crystal & space group & case & functional & remark & result \\
\hline
the reaction MoOF4* → MoOF3* + F* on Mo(110) precovered with 14.3 Al per nm² & - & 1.12 nm² cell & r2SCAN+rVV10//rev-vdW-DF2 & the same calculation in rev-vdW-DF2 missed its lab check on clean surfaces' barriers; an adsorbed state may be short-lived; it may split as it lands & forward barrier E$_a$,fwd, referenced to the adsorbed reactant 0.52 eV \\
a Ge vacancy near the interface of SiO2 on Ge(001) & - & 2.0 Å into the Ge from interface 1, at a site bonded to 4 Ge & DFT-r2SCAN & one site in one model; not converged with the cell's size; the same calculation in HSE06 missed its lab check & effective correlation energy U_eff at charge state -1 -0.01 eV; effective correlation energy U_eff at charge state -2 0.85 eV; effective correlation energy U_eff at charge state -3 0.87 eV \\
tetragonal niobium trialuminide & I4/mmm & D022 structure, in shear on (110) along [1-11], other stresses relaxed & RPBE & not checked against measurements & engineering shear strain γ$_m$ corresponding to the stress maximum 22.5 % \\
polar orthorhombic (Pca21) ZrO$_2$ with V on 12.5% of the cation sites and N on 6.25% of the anion sites & - & stress-free, one quasi-random Zr28V4O60N4 cell, uniform polarization reversal with the polar and spacer layers swapping roles & DFT-r2SCAN & the same calculation in r2SCAN+rVV10 missed its lab check; the polar phase is strongly distorted; a more distorted form of the stress-free polar phase is lower; real films switch at far lower fields & intrinsic coercive field from the maximum slope of the switching path, forward 7.5 MV/cm; ideal coercive field from the steepest point of the switching energy profile, backward 1.3 MV/cm \\
alpha-aluminum oxide & R$\bar{3}$c & Ca$_{\mathrm{Al}}$-N$_{\mathrm{O}}$, charge +1, spin 1/2, about C1 symmetry, nucleus: N with 1 O at 1.42 Å, 2 Al at 1.88 to 1.90 Å and 1 Ca at 2.40 Å, part of the defect and with the most spin & r2SCAN on HSE06 geometries & this charge is never the stable one; in a test radical the isotropic part was over 25% off the all-electron value & isotropic hyperfine parameter A$_{iso}$ of ¹⁴N 47.5 MHz; axial part b of the ¹⁴N hyperfine interaction (A∥ = a$_{iso}$ + 2b) 33.7 MHz \\
Si(111) with an on-top H monolayer (one per top Si) plus an additional 5.2 HF per nm² & - & recoil ejection of SiF3 from the surface, kick along the outward normal to the group SiF3 as a whole, which has 1 Si-Si bond to the surface and whose Si lies 1.13 Å below the highest atom, 1.15 nm² cell at 0 K, one trajectory after a recoil of 6.271 eV, the departing fragment being the kicked atoms with any ligands that hung on them, less any that have broken away & r2SCAN molecular dynamics & - & m$_{sph}$ of the departing fragment at t = 14.8 fs 0.00 μB; m$_{sph}$ of the departing fragment at t = 28.3 fs 0.00 μB; m$_{sph}$ of the departing fragment at t = 43.3 fs 0.00 μB; m$_{sph}$ of the departing fragment at t = 61.3 fs 0.00 μB; m$_{sph}$ of the departing fragment at t = 82.3 fs 0.00 μB; m$_{sph}$ of the departing fragment at t = 109.3 fs 0.00 μB \\
amorphous In-Ga-Zn oxide (In:Ga:Zn = 1:3:6) & - & O atom (bonded to 4 Zn; 3.35 Å from the defect) at an O vacancy holding one H (charge -1; as H on metal; the missing O was bonded to 1 In, 1 Ga and 2 Zn; nearest metals Zn at 1.5 Å, Ga at 1.7 Å, Zn at 2.0 Å, In at 2.6 Å and Ga at 3.5 Å) & HSE06 on r2SCAN geometries & such values missed their lab check; a learned potential made the glass; metals trap two of the electrons, and in HSE06 such forms are almost never as stable as charge +1 & C_Q (e²qQ/h) of ¹⁷O 1.57 MHz \\
Rh(111) (clean) & - & band of the symmetric Rh-Si stretch of SiH bonded to three Rh (one mode per cell) at the reacting site after the step SiH2Cl* → SiH2* + Cl* (earlier: SiH2Cl2 dissociates at its bond to Cl), 1.0 nm² cell & r2SCAN+rVV10 & the product may have lower forms & average length of the stretching bonds 2.286 Å; Cartesian interatomic force constant along the bond 8.3 eV/Å² \\
Zn at a Cu site of the [001] Σ5 (310) symmetric tilt grain boundary in θ-CuAl$_2$ & - & one solute atom per 0.91 nm² & RPBE & not checked against measurements & minimum segregation energy over all sites, relative to a substitutional site in bulk CuAl$_2$ (negative if bound) -0.01 eV \\
ferroelectric orthorhombic hafnia & - & F$_{\mathrm{O}}$-N$_{\mathrm{O}}$, charge -1, spin 1/2, on the O site with 3 Hf at a mean 2.10 Å and the O site with 4 Hf at a mean 2.18 Å, about C1 symmetry & PBEsol on HSE06 geometries & this charge is never the stable one; the electron may be partly the host's own & integrated spin density summed over all F sites 0.01 electrons; integrated spin density summed over all Hf sites 0.64 electrons; integrated spin density summed over all N sites 0.00 electrons; integrated spin density summed over all O sites 0.35 electrons \\
thermal ALD of Ti5Si3 on Si/Ti-terminated Ti5Si3(0001) from Ti(N(CH3)2)4, then Si2Cl6, then H2 & - & doses: 10 Pa for 2 s then 100 Pa for 10 s then 100 Pa for 10 s, with 5 s purges & a mean-field microkinetic model on r2SCAN+rVV10//rev-vdW-DF2 (worse than guessing on published processes) & this model missed its lab check; the model has no sink for the precursor's carbon, so any that stays limits growth; some by-products' volatility is assumed; etching, with solid SiC favoured; that may be false, as this functional puts deposition too far uphill & net number of Si atoms deposited per unit area per cycle at 400 °C -0.43 atoms/nm²; net number of Ti atoms deposited per unit area per cycle at 400 °C -0.72 atoms/nm² \\
bare bixbyite In2O3(111) & - & etch step SOCl2(g) → Cl (on 2 In) + SOCl (on 1 In and 1 O), with the surface's In-O parted (SOCl2 breaking its S-Cl bond), 1.78 nm² cell & RPBE//r2SCAN+rVV10 & not checked against measurements & adsorption energy of the pre-reaction complex (negative if exothermic) 0.00 eV; product energy relative to the separated reactants -1.42 eV \\